We ran r²SCAN on BaIrGa3 (space group Pm-3m) and found that its interband ε$_2$ at 0.5 eV is 26, its interband ε$_2$ at 0.75 eV is 19, its interband ε$_2$ at 1 eV is 14, its interband ε$_2$ at 1.25 eV is 15, its interband ε$_2$ at 1.5 eV is 11 and its interband ε$_2$ at 2 eV is 16. We ran r²SCAN on Zr2TiRu5B2 (space group P4/mbm) and found that its interband ε$_2$ at 3 eV is 27 and its interband ε$_2$ at 5 eV is 15. We ran r²SCAN on Pd$_8$Se (space group I4/mmm, tetragonal) and found that its interband ε$_2$ at 0.5 eV is 123, its interband ε$_2$ at 0.75 eV is 104, its interband ε$_2$ at 1 eV is 96, its interband ε$_2$ at 1.25 eV is 52, its interband ε$_2$ at 1.5 eV is 30 and its interband ε$_2$ at 2 eV is 18. We ran r²SCAN on Sc$_4$MgRh$_2$ (space group R$\bar{3}$m, rhombohedral) and found that its interband ε$_2$ at 0.5 eV is 43, its interband ε$_2$ at 0.75 eV is 36, its interband ε$_2$ at 1 eV is 24, its interband ε$_2$ at 1.25 eV is 18, its interband ε$_2$ at 1.5 eV is 16 and its interband ε$_2$ at 2 eV is 12. When ZrPd6Cu5 (space group Cmmm) is calculated with r²SCAN, the interband ε$_2$ at 0.5 eV is 51, the interband ε$_2$ at 0.75 eV is 39, the interband ε$_2$ at 1 eV is 26, the interband ε$_2$ at 1.25 eV is 29, the interband ε$_2$ at 1.5 eV is 29 and the interband ε$_2$ at 2 eV is 25. When ScMg$_3$Rh$_4$ (space group R$\bar{3}$m, rhombohedral) is calculated with r²SCAN, the interband ε$_2$ at 0.5 eV is 36, the interband ε$_2$ at 0.75 eV is 40, the interband ε$_2$ at 1 eV is 21, the interband ε$_2$ at 1.25 eV is 13, the interband ε$_2$ at 1.5 eV is 11 and the interband ε$_2$ at 2 eV is 13. When Sc$_3$Au$_2$Zn (space group P4/mmm, tetragonal) is calculated with r²SCAN, the interband ε$_2$ at 3 eV is 8.7 and the interband ε$_2$ at 5 eV is 7.8. We ran r²SCAN on NiPdZnAl (space group P4mm, tetragonal) and found that its interband ε$_2$ at 0.5 eV is 65, its interband ε$_2$ at 0.75 eV is 21, its interband ε$_2$ at 1 eV is 13, its interband ε$_2$ at 1.25 eV is 7.3, its interband ε$_2$ at 1.5 eV is 7.5 and its interband ε$_2$ at 2 eV is 8.6. When Y$_2$CrAgC (space group P4/mmm, tetragonal) is calculated with r²SCAN, the interband ε$_2$ at 0.5 eV is 19, the interband ε$_2$ at 0.75 eV is 20, the interband ε$_2$ at 1 eV is 19, the interband ε$_2$ at 1.25 eV is 16, the interband ε$_2$ at 1.5 eV is 17 and the interband ε$_2$ at 2 eV is 11. We ran r²SCAN on RaMgSi (space group P4/nmm, tetragonal) and found that its interband ε$_2$ at 0.5 eV is 6.0, its interband ε$_2$ at 0.75 eV is 3.5, its interband ε$_2$ at 1 eV is 3.4, its interband ε$_2$ at 1.25 eV is 5.0, its interband ε$_2$ at 1.5 eV is 8.7 and its interband ε$_2$ at 2 eV is 21. When MgAuAl2 (space group Cmcm) is calculated with r²SCAN, the interband ε$_2$ at 3 eV is 21 and the interband ε$_2$ at 5 eV is 3.4. When Ni$_5$Ga$_2$Sn (space group I4/mmm, tetragonal) is calculated with r²SCAN, the interband ε$_2$ at 3 eV is 7.8 and the interband ε$_2$ at 5 eV is 13.